Calculated properties

Task: estimate the HSE06 (partly with r2SCAN force constants) + T-matrix result for a Cu interstitial defect (Cuᵢ) in 4H-silicon carbide (space group P6₃mc) (4H host, defect charge +1) (remark: not checked against measurements; the defect's scattering is probably a little low; a weak resonance can come from the cell's size; from a small supercell, whose images affect the defect strongly).
Answer: resonant phonon-scattering frequency 4.9 THz

Task: estimate the PBEsol (partly with r2SCAN force constants) + T-matrix result for a H interstitial defect (Hᵢ) in w-indium nitride (in the q = +1 charge state) (remark: not checked against measurements; the defect's scattering is probably a little low; a weak resonance can come from the cell's size; from a small supercell, whose images affect the defect strongly; the host's gap nearly or wholly closes in this functional; rough, as an atom is too loosely held to be harmonic).
Answer: resonant phonon-scattering frequency 2.1 THz

Q: What does PBEsol (partly with r2SCAN force constants) + T-matrix give for a substitutional Zn impurity at the Mg site (Zn_{Mg}) in B1 magnesium oxide (zero net charge) (remark: not checked against measurements)?
A: The resonant phonon-scattering frequency is 4.8 THz.

Q: What does HSE06 (partly with r2SCAN force constants) + T-matrix give for substitutional F (F_{C}) in cubic carbon (space group Fd3̄m) (net charge: +2, unpaired electrons: 1) (remark: not checked against measurements; leaves out scattering by the defect's spin or reorientation; from a small supercell, whose images affect the defect strongly)?
A: The resonant phonon-scattering frequency is 7.9 THz.

Task: estimate the HSE06 (partly with r2SCAN force constants) + T-matrix result for a Mg interstitial defect (Mgᵢ) in diamond cubic silicon (space group Fd3̄m) (in the q = +2 charge state) (remark: not checked against measurements).
Answer: resonant phonon-scattering frequency 7.5 THz

Q: What does HSE06 (partly with r2SCAN force constants) + T-matrix give for a substitutional Si impurity at the N site (Si_{N}) in 2H-aluminum nitride (in the q = -1 charge state) (remark: not checked against measurements; the defect's scattering is probably a little low; a weak resonance can come from the cell's size; the change in the bonds probably reaches beyond the atoms calculated)?
A: The resonant phonon-scattering frequency is 4.8 THz.

Task: estimate the HSE06 (partly with r2SCAN force constants) + T-matrix result for interstitial P in BN (space group F-43m) (charge +1) (remark: not checked against measurements; the defect's scattering is probably a little low; a weak resonance can come from the cell's size).
Answer: resonant phonon-scattering frequency 5.7 THz

Task: estimate the HSE06 (partly with r2SCAN force constants) + T-matrix result for a substitutional Cd impurity at the Ga site (Cd_{Ga}) in zinc blende gallium arsenide (space group F4̄3m) (in the q = -1 charge state) (remark: not checked against measurements; the defect's scattering is probably a little low; a weak resonance can come from the cell's size).
Answer: resonant phonon-scattering frequency 1.7 THz